Computed values

monoclinic Co2(TeO3)Cl2 (space group P21/m) / Boltzmann equation in r2SCAN+U+rVV10 / coherence fraction κC/κL at 300 K (r2SCAN+U, BTE): 9.47 % / mean relative phonon linewidth at 300 K (dispersion-corrected r2SCAN+U): 2.8 %
Cu2NiO3 (space group Pmmn) / Boltzmann equation in r2SCAN+U / coherence fraction κC/κL at 300 K (r2SCAN+U, BTE): 1.78 % / average frequency-normalised phonon broadening at 300 K from r2SCAN+U Boltzmann transport calculations: 1.53 %
monoclinic CoCrB2O6 (space group C2/c) / Boltzmann equation in r2SCAN+U / coherence fraction κC/κL at 300 K (r2SCAN+U, BTE): 1.12 % / average frequency-normalised phonon broadening at 300 K from r2SCAN+U Boltzmann transport calculations: 0.64 %
monoclinic Zn2NiSeO6 (space group C2/c) / Boltzmann equation in r2SCAN+U / coherence fraction κC/κL at 300 K (r2SCAN+U, BTE): 3.00 % / mode-averaged phonon linewidth normalized by frequency at 300 K in r2SCAN with a Hubbard U correction: 1.6 %
monoclinic Cs3CuO3 (space group P21/c) / Boltzmann equation in r2SCAN+U / coherence fraction κC/κL at 300 K (r2SCAN+U, BTE): 45.00 % / r2SCAN+U Boltzmann-transport phonon thermal conductivity anisotropy factor (highest/lowest direction) at T = 300 K: 1.28 / lattice thermal conductivity along the least conductive direction at 300 K (BTE, r2SCAN+U): 0.46 W/mK / average frequency-normalised phonon broadening at 300 K from r2SCAN+U Boltzmann transport calculations: 5.30 % / average lattice thermal conductivity at 300 K (r2SCAN+U): 0.52 W/mK
triclinic BaCuO2(O2) (space group P-1) / Boltzmann equation in r2SCAN+U / coherence fraction κC/κL at 300 K (r2SCAN+U, BTE): 7.87 % / average frequency-normalised phonon broadening at 300 K from r2SCAN+U Boltzmann transport calculations: 3.90 %
Cu2ScO4 (space group C2/c) / Boltzmann equation in r2SCAN+U / coherence fraction κC/κL at 300 K (r2SCAN+U, BTE): 2.90 % / average frequency-normalised phonon broadening at 300 K from r2SCAN+U Boltzmann transport calculations: 1.06 %
orthorhombic Mg2FeGaAl2O8 (space group C2221) / Boltzmann equation in r2SCAN+U / coherence fraction κC/κL at 300 K (r2SCAN+U, BTE): 2.86 % / average frequency-normalised phonon broadening at 300 K from r2SCAN+U Boltzmann transport calculations: 0.69 %
orthorhombic SmMoO3 (space group Cmcm) / Boltzmann equation in r2SCAN+U / coherence fraction κC/κL at 300 K (r2SCAN+U, BTE): 2.00 % / mode-averaged phonon linewidth normalized by frequency at 300 K in r2SCAN with a Hubbard U correction: 1.3 %
triclinic Y6Cu11O24 (space group P-1) / Boltzmann equation in r2SCAN+U / coherence fraction κC/κL at 300 K (r2SCAN+U, BTE): 4.31 % / average frequency-normalised phonon broadening at 300 K from r2SCAN+U Boltzmann transport calculations: 0.94 %
tetragonal GaMoO4 (space group I41md) / Boltzmann equation in r2SCAN+U / coherence fraction κC/κL at 300 K (r2SCAN+U, BTE): 4.19 % / average frequency-normalised phonon broadening at 300 K from r2SCAN+U Boltzmann transport calculations: 1.70 %
Ni6O7 (space group P-1) / Boltzmann equation in r2SCAN+U / coherence fraction κC/κL at 300 K (r2SCAN+U, BTE): 6.54 % / average frequency-normalised phonon broadening at 300 K from r2SCAN+U Boltzmann transport calculations: 1.64 %
monoclinic WSi2O6 (space group C2/c) / Boltzmann equation in r2SCAN+U / coherence fraction κC/κL at 300 K (r2SCAN+U, BTE): 7.00 % / average frequency-normalised phonon broadening at 300 K from r2SCAN+U Boltzmann transport calculations: 1.80 %
AlWO4 (space group C2/m) / Boltzmann equation in r2SCAN+U / coherence fraction κC/κL at 300 K (r2SCAN+U, BTE): 1.47 % / ratio of the largest to the smallest principal lattice thermal conductivity at 300 K in r2SCAN with a Hubbard U correction: 2.4 / smallest eigenvalue of the κ_lat tensor (r2SCAN+U, T = 300 K): 18.73 W/mK / mode-averaged phonon linewidth normalized by frequency at 300 K in r2SCAN with a Hubbard U correction: 0.9 % / κl,avg (300 K, phonon BTE, r2SCAN+U): 32.29 W/mK
Na2NiSnO4 (space group P2/m) / Boltzmann equation in r2SCAN+U / coherence fraction κC/κL at 300 K (r2SCAN+U, BTE): 2.89 % / mode-averaged phonon linewidth normalized by frequency at 300 K in r2SCAN with a Hubbard U correction: 1.8 %
triclinic V2Te2O7F2 (space group P-1) / Boltzmann equation in r2SCAN+U+rVV10 / coherence fraction κC/κL at 300 K (r2SCAN+U, BTE): 18.00 % / highest-to-lowest directional LTC ratio at T = 300 K in r2SCAN+U with dispersion correction: 2.4 / mean relative phonon linewidth at 300 K (dispersion-corrected r2SCAN+U): 4.4 %
orthorhombic CoMoTeO6 (space group P21212) / Boltzmann equation in r2SCAN+U+rVV10 / coherence fraction κC/κL at 300 K (r2SCAN+U, BTE): 16.00 % / average frequency-normalised phonon broadening at 300 K from r2SCAN+U Boltzmann transport calculations: 3.00 %
monoclinic CuHg3O4 (space group P21/c) / Boltzmann equation in r2SCAN+U / coherence fraction κC/κL at 300 K (r2SCAN+U, BTE): 9.00 % / average frequency-normalised phonon broadening at 300 K from r2SCAN+U Boltzmann transport calculations: 2.30 %
triclinic KFePtO4 (space group P-1) / Boltzmann equation in r2SCAN+U / coherence fraction κC/κL at 300 K (r2SCAN+U, BTE): 3.81 % / mode-averaged phonon linewidth normalized by frequency at 300 K in r2SCAN with a Hubbard U correction: 1.5 %
orthorhombic MgFeTi4O10 (space group Amm2) / Boltzmann equation in r2SCAN+U / coherence fraction κC/κL at 300 K (r2SCAN+U, BTE): 9.79 % / average frequency-normalised phonon broadening at 300 K from r2SCAN+U Boltzmann transport calculations: 2.99 %
orthorhombic SrCu2O3 (space group Cmmm) / Boltzmann equation in r2SCAN+U / coherence fraction κC/κL at 300 K (r2SCAN+U, BTE): 3.53 % / average frequency-normalised phonon broadening at 300 K from r2SCAN+U Boltzmann transport calculations: 2.26 %
rhombohedral nickel stannate (space group R-3) / Boltzmann equation in r2SCAN+U / coherence fraction κC/κL at 300 K (r2SCAN+U, BTE): 2.00 % / average frequency-normalised phonon broadening at 300 K from r2SCAN+U Boltzmann transport calculations: 1.40 %
hexagonal WBO3 (space group P63/m) / Boltzmann equation in r2SCAN+U / coherence fraction κC/κL at 300 K (r2SCAN+U, BTE): 1.00 % / average frequency-normalised phonon broadening at 300 K from r2SCAN+U Boltzmann transport calculations: 1.00 %
rhombohedral Mg3Ni3MnO8 (space group R-3m) / Boltzmann equation in r2SCAN+U / coherence fraction κC/κL at 300 K (r2SCAN+U, BTE): 3.95 % / average frequency-normalised phonon broadening at 300 K from r2SCAN+U Boltzmann transport calculations: 1.25 %